DFT results

formula	space group	theory	highest polar LO phonon frequency [1/cm]
MgFeP2O7	P-1	r²SCAN+U and HSE06	1249
Al$_2$WO$_6$	P4$_2$/mnm	r2SCAN	868
Sr$_7$CaRh$_2$O$_{12}$	R32	PBEsol+U	565
CuFeTeO$_6$	P4$_2$nm	r²SCAN+U and HSE06	736
RbTmS$_2$	R$\bar{3}$m	r²SCAN and r²SCAN+rVV10	301
SiAsSe	Pnna	r²SCAN and r²SCAN+rVV10	495
Sr$_3$NiIrO$_6$	R$\bar{3}$c	PBEsol+U	628
NaAlI$_4$	Pnma	r²SCAN and r²SCAN+rVV10	367
Ag$_3$TaSe$_2$S$_2$	Cmm2	r²SCAN and r²SCAN+rVV10	391
SrAl$_2$SiO$_6$	C2/c	r2SCAN	1138
SrGa2Te4	I422	r²SCAN and r²SCAN+rVV10	221
Sr$_4$Se$_3$S	R$\bar{3}$m	r²SCAN and r²SCAN+rVV10	263